Calculated properties

compound, symmetry, system, functional, remark, result
tetragonal ZrCuGeAs, P4/nmm, -, r²SCAN, -, E_form -0.66 eV atom⁻¹
monoclinic Ba15CaO4F24, Cm, -, "r2SCAN, harmonic", -, "min. optical phonon freq. at Γ (DFT-r2SCAN, neg. if imag.) 61 cm⁻¹; r2SCAN frequency of the highest-lying Γ phonon before the LO-TO correction 382 cm⁻¹; minimum r2SCAN phonon frequency at cell-doubling zone-boundary points (negative if imaginary) 48 cm⁻¹; wavenumber of the largest imaginary mode at the r²SCAN level (written as negative, 0 if absent) 0 cm⁻¹; highest lattice vibrational frequency from the r2SCAN meta-GGA 413 cm⁻¹; mean vibrational frequency from the r²SCAN functional 183 cm⁻¹"
beta-antimony tribromide(031) surface, -, -, r2SCAN+rVV10, -, surface energy 0.17 J m⁻²
orthorhombic NbWB, Cmcm, -, r²SCAN, -, mass per unit volume 12.33 g/cm^3; formation energy ΔEcp relative to the most competing phases 18 meV per atom; atomisation energy per atom 7.42 eV atom⁻¹; DOS(EF) 0.30 per eV per atom
tetragonal YAg2, I4/mmm, -, r²SCAN, -, mass per unit volume 7.94 g/cm^3; formation energy ΔEcp relative to the most competing phases -33 meV per atom; atomisation energy per atom 3.60 eV atom⁻¹; DOS(EF) 0.38 per eV per atom
monoclinic barium bromosilicate(110) surface, C2/c, -, "HSE06, as a correction to r2SCAN+rVV10", -, ionization potential from the HSE06 hybrid functional 6.68 eV; HSE06 electron affinity 0.89 eV
Ag2SiF6, P-3m1, -, r2SCAN+rVV10, -, effective mass of electrons 0.50 m0
monoclinic Ga4SnS7, Pc, -, r2SCAN+rVV10, -, magnetic moment per atom 0.00 μB per atom
monoclinic Li5GeAs3, C2/c, -, r²SCAN, -, incompressibility 36 GPa
monoclinic BaGe(AsO4)2, C2/m, -, r²SCAN, -, cell volume per atom 14.0 Å^3/atom
tetragonal KCaFe4P4, P4/mmm, -, PBEsol, -, E_form -0.77 eV atom⁻¹
monoclinic ZnCo7B16O32, C2, -, r2SCAN+U, -, maximum on-site magnetic moment 2.63 Bohr magnetons; saturation magnetic polarisation Js 0.08 T; magnetic energy difference ΔE = E_other − EFM (lowest-energy other order) -5 meV per magnetic atom
PtBe7Sn8As16, I-4, -, r²SCAN, -, magnetic moment per atom 0.00 μB per atom
Sr3MoN4, Pbca, (100) surface, r²SCAN, -, surface energy 0.76 J m⁻²
tetragonal ZnInAlS4, I-4, -, "derived from HSE06, and from the study of doping limits (r2SCAN+rVV10, against HSE06's band edges)", -, energy span from the hole-doping limit to the electron-doping limit 1.48 eV
AlCrO3, P21/m, -, r²SCAN, -, mass per unit volume 3.95 g/cm^3; formation energy ΔEcp relative to the most competing phases 90 meV per atom; atomisation energy per atom 5.90 eV atom⁻¹
monoclinic TaTeCl9, C2/c, -, r2SCAN+rVV10, -, E_form -1.27 eV atom⁻¹
orthorhombic SrMg2Ag, Cmcm, -, r²SCAN, -, cell volume per atom 27.1 Å^3/atom
AgTa2Te4, Pm, -, r2SCAN+rVV10, -, E_form -0.34 eV atom⁻¹
rhombohedral Ti2AsTe2, R-3m, compare: mixture, LDA, -, volume V calculated within the local density approximation (LDA) 21.25 Å^3/atom; E_f (LDA) -0.851 eV atom⁻¹
triclinic Ag8CrSb7S8, P1, -, r2SCAN+rVV10, the magnetic order is undecided, maximum on-site magnetic moment 2.89 Bohr magnetons; saturation magnetic polarisation Js 0.06 T; magnetic energy difference ΔE = E_other − EFM (lowest-energy other order) 0.0 meV per magnetic atom
Mg2HgCdTe4, I-42m, -, r2SCAN+rVV10, -, cell volume per atom 34.2 Å^3/atom
trigonal Bi2SbSe3, P-3m1, -, r²SCAN, -, rigidity modulus 15 GPa; E-modulus 37 GPa
tetragonal La5IrSe4(110) surface, I4/mmm, -, r²SCAN, -, surface energy 0.60 J m⁻²
orthorhombic Y2CuS(010) surface, Cmcm, -, r²SCAN, -, E_vac − EF 2.72 eV
NbFeB3, Cmcm, (131) surface, RPBE, -, adsorption energy of atomic hydrogen at the GGA-RPBE level -0.38 eV; ΔE_OH* (RPBE) -0.51 eV; ΔE_H* − ΔE_OH* from RPBE 0.12 eV
orthorhombic In4SnTe7, Pmn2_1, -, "the study of doping limits (r2SCAN+rVV10, against HSE06's band edges)", -, n-type doping limit below the conduction band minimum 0.493 eV; p-type Fermi-level pinning energy above the valence-band maximum 0.28 eV
orthorhombic KCuZrSe3, Cmcm, -, r²SCAN, -, incompressibility 37 GPa
CaF2-type cobalt disilicide(111) surface, -, -, RPBE, -, adsorption energy of atomic oxygen at the GGA-RPBE level 0.11 eV; adsorption energy of atomic nitrogen at the GGA-RPBE level 0.75 eV; difference in energy of adsorption (N minus O) at the GGA-RPBE level 0.635 eV
Mg7CuZn16As16, C2/m, -, B3LYP, -, mass per unit volume 5.14 g/cm^3; formation energy ΔEcp relative to the most competing phases 77 meV per atom
tetragonal silver gallium selenide(112) surface, P-4m2, -, r2SCAN+rVV10, -, surface energy 0.42 J m⁻²
hexagonal Sc5MgIn3(10-10) surface, P6_3/mcm, -, r²SCAN, "on the ScMgIn side of (10−10), with the saddle 0.07 eV below the gas", energy barrier for dissociating gaseous H2 on the surface (r²SCAN) 0 eV